Simulation summary

[DFT-r2SCAN] Sc2Ti2Ge2N (I4/mmm): lattice parameter a = 4.022 Å, cell parameter along the c axis = 14.22 Å, D_calc = 4.981 g/cm^3, average nearest-neighbor distance = 2.325 Å, shortest interatomic distance = 2.011 Å
[DFT-r2SCAN] MgHfZr6 (P4/mmm, no. 123), manganese incorporated on the zirconium sublattice (next to 4 Hf and 8 Zr), site fraction 1/24: lattice parameter a = 4.489 Å, cell parameter along the c axis = 8.985 Å, average bond length at the dopant site (12 nearest neighbors) = 3.123 Å, per-atom volume change ΔV/V_0 = -1.132 %
[DFT-r2SCAN] ScIn3S6 (P2_1/m, no. 11): lattice parameter a = 10.66 Å, b = 3.800 Å, cell parameter along the c axis = 11.12 Å
[DFT-r2SCAN] SrPb2SnTe4 (P4/mmm, no. 123): lattice parameter a = 4.620 Å, cell parameter along the c axis = 13.17 Å
[DFT-r2SCAN] Nb2Pt9Al (P4/mmm, no. 123), gold incorporated on the platinum sublattice (site 3 of 4), site fraction 1/18: lattice parameter a = 3.960 Å, cell parameter along the c axis = 11.85 Å, average bond length at the dopant site (12 nearest neighbors) = 2.812 Å, per-atom volume change ΔV/V_0 = 0.558 %
[DFT-PBEsol] Co7Ge3 (C2/m, no. 12): lattice parameter a = 12.47 Å, b = 3.740 Å, cell parameter along the c axis = 4.912 Å, D_calc = 9.505 g/cm^3, average nearest-neighbor distance = 2.345 Å, angle between the a and c axes of the conventional cell = 106.0 degrees
[r2SCAN+rVV10] ordered WSSe0.5Te0.5 (P3m1, no. 156): lattice parameter a = 3.285 Å, cell parameter along the c axis = 26.25 Å
[r2SCAN+rVV10] copper metasilicate (Pmma, no. 51), gold incorporated on the copper sublattice, site fraction 1/6 (remark: not the ground state): lattice parameter a = 8.752 Å, b = 2.867 Å, cell parameter along the c axis = 4.619 Å, average bond length at the dopant site (4 nearest neighbors) = 2.084 Å, per-atom volume change ΔV/V_0 = 3.393 %